* SmScSe3 (Cmcm, #63): r2SCAN electron density of states mass 0.63 m_e, effective density of conduction states at 300 K 1.3e+19 per cm³, distance to the next conduction band 0.59 eV, hole mass 0.53 m_e, hole density of states mass 0.59 m_e, effective density of valence states at 300 K 1.2e+19 per cm³
* Cu6MgO8 (Fm-3m, #225): r2SCAN mean Bader charge (Cu) 1.15 e, mean Bader charge (Mg) 1.77 e, mean Bader charge (O) -1.09 e
* C14H14CoN8O2 (P21/c): r²SCAN+rVV10 mean electron effective mass 5.70 m_e
* GeSi (P21, #4): r²SCAN shifted to the HSE06 gap refractive index at 589 nm (at 36° from c) 4.18, refractive index at 589 nm (along b) 4.19, refractive index at 589 nm (at 36° from a) 4.21
* LaRh2Pd3 (Cmmm, #65): r2SCAN plasma frequency 4.80 eV, rms Fermi velocity 4.40 ×10⁵ m/s, resistivity times mean free path 10.0 ×10⁻¹⁶ Ω m², lowest plasma frequency 3.95 eV, highest plasma frequency 5.20 eV, resistivity times mean free path along best axis 8.03 ×10⁻¹⁶ Ω m²
* CrCuGa2 (P4/mmm, #123): r2SCAN electrons per atom (filled shells, Ga 4p) 2.4, band centre from the Fermi level (filled shells, Ga 4p) -4.15 eV
* SrPdNpSe3 (P21/m, #11), recoil-free γ-ray resonance absorption by neptunium-237: r²SCAN+rVV10 isomer shift against NpAl2 (Np) 14 mm/s
* BaCu2Te2 (I4/mmm): r²SCAN+rVV10 electron density of states mass 0.98 m_e, effective density of conduction states at 300 K 2.4e+19 per cm³, distance to the next conduction band 1.45 eV, hole mass 0.44 m_e, hole density of states mass 0.70 m_e, effective density of valence states at 300 K 1.5e+19 per cm³
* KMnCl2F (P4/mmm): r²SCAN+U distance to the next valence band of its spin 0.31 eV
* Mn8Sn2B3 (Pmmn, #59): r2SCAN (remark: metallic, and in good metals electrons carry most of the heat) bulk over shear modulus 1.40, longitudinal sound speed 5.49 km/s, transverse sound speed 3.32 km/s, mean sound speed 3.67 km/s, Debye temperature 466 K, minimum lattice thermal conductivity 1.2 W/(m K)
* MgAgZn (P-6m2, #187): r2SCAN computed band gap 0.00 eV
* Pb5As3O9Cl (P63/m): r2SCAN electrons per atom (filled shells, As 4p) 1.8, band centre from the valence band top (filled shells, As 4p) -3.54 eV, electrons per atom (filled shells, O 2p) 4.9, band centre from the valence band top (filled shells, O 2p) -2.76 eV, electrons per atom (filled shells, Cl 3p) 5.5, band centre from the valence band top (filled shells, Cl 3p) -2.04 eV
* C5H7ClN2O3S (P21/c, #14): r²SCAN+rVV10 mean Bader basin volume (C) 10.2 Å³, mean Bader basin volume (H) 4.0 Å³, mean Bader basin volume (O) 17.6 Å³, mean Bader basin volume (N) 15.9 Å³, mean Bader basin volume (S) 5.0 Å³, mean Bader basin volume (Cl) 29.6 Å³
* Na2WO2F4 (Pbcn, #60): r2SCAN bulk over shear modulus 2.29, longitudinal sound speed 3.77 km/s, transverse sound speed 1.98 km/s, mean sound speed 2.22 km/s, Debye temperature 275 K, minimum lattice thermal conductivity 0.75 W/(m K)
* CuZnTi(PO4)3 (R3c): r2SCAN nearest neighbours (P–O) 1.51 Å, nearest neighbours (Ti–O) 1.86 Å, nearest neighbours (Cu–O) 1.91 Å, nearest neighbours (Zn–O) 2.10 Å
* La2NiSb2 (P63/mmc, #194), recoil-free γ-ray resonance absorption by antimony-121: r²SCAN+rVV10 mean isomer shift against InSb 1.55 mm/s
* Ag8Zn3Al2 (C2/m, #12): r2SCAN interband ε2 (3 eV) 8.6, interband ε2 (5 eV) 3.7
* Sr3Pd2Ag4 (C2/m, #12): r2SCAN mean Bader basin volume (Sr) 19.8 Å³, mean Bader basin volume (Pd) 29.1 Å³, mean Bader basin volume (Ag) 27.5 Å³
* Ba2SrPd4Sb3 (P-4m2, #115): r²SCAN+rVV10 colour CIELAB (L*) 68, colour CIELAB (a*) 5, colour CIELAB (b*) 0.00, colour CIELAB (C*) 5
* Y2RuCu (P4/mmm, #123): r2SCAN mean Bader basin volume (Y) 15.5 Å³, mean Bader basin volume (Ru) 26.4 Å³, mean Bader basin volume (Cu) 23.7 Å³
* C13H13ClN2O (P-1, #2): r²SCAN+rVV10 electrons per atom (filled shells, C 2p) 2.7, band centre from the valence band top (filled shells, C 2p) -5.17 eV, electrons per atom (filled shells, H 1s) 0.6, band centre from the valence band top (filled shells, H 1s) -6.50 eV, electrons per atom (filled shells, O 2p) 5.0, band centre from the valence band top (filled shells, O 2p) -4.46 eV
* Zr3Ru2Zn (P4/mmm, #123): r2SCAN resistivity times mean free path along worst axis 37.1 ×10⁻¹⁶ Ω m²
* VMo4 (C2/m, #12): r2SCAN field gradient Vzz (V) -0.41 ×10²¹ V/m², field gradient's asymmetry (V) 0.33, quadrupole coupling size (V) 0.511 MHz, highest NQR line (V) 0.108 MHz
* Hf4AgAu (P4/mmm, #123): r2SCAN shear modulus 61.8 GPa, Young's modulus 160 GPa, Poisson ratio 0.30, density 13.8 g/cm³, hydrostatic bulk modulus 131 GPa, universal anisotropy index 0.64
* Mg2ZnSn (P4/mmm): r2SCAN colour CIELAB (L*) 90, colour CIELAB (a*) -4, colour CIELAB (b*) -3, colour CIELAB (C*) 5
* Ta4CoRh5 (P-1): r2SCAN resistivity times mean free path along worst axis 24.0 ×10⁻¹⁶ Ω m²
* La8PtCu2 (C2/m, #12): r2SCAN plasma frequency 2.45 eV, rms Fermi velocity 2.83 ×10⁵ m/s, resistivity times mean free path 24.8 ×10⁻¹⁶ Ω m², lowest plasma frequency 1.95 eV, highest plasma frequency 2.82 eV, resistivity times mean free path along best axis 19.0 ×10⁻¹⁶ Ω m²
* CePd2Zn3 (P6/mmm): r2SCAN permittivity at 633 nm (ε1) -8.6, permittivity at 633 nm (ε2) 12
* SrCa3N2Br2 (Pm, #6): r²SCAN shifted to the HSE06 gap onset of direct absorption at 1 per μm 3.39 eV, computed onset above band gap 0.07 eV, onset of direct absorption at 10 per μm 3.89 eV, direct absorption at 589 nm 0.00 per μm, efficiency of an ideal solar cell 0.5 μm thick by direct absorption 1.8 %
* SrYOsO6 (P-31c): r2SCAN formation energy -2.32 eV/atom
* Tb4Ni10Ga21 (C2/m, #12): r2SCAN electrons per atom (filled shells, Ga 4p) 2.2, band centre from the Fermi level (filled shells, Ga 4p) -3.81 eV
* Ag5Cl2F5 (P-1): r2SCAN states at the Fermi level per eV per atom of its element (Ag 4d) 0.22, states at the Fermi level per eV per atom of its element (Cl 3p) 0.21, states at the Fermi level per eV per atom of its element (F 2p) 0.086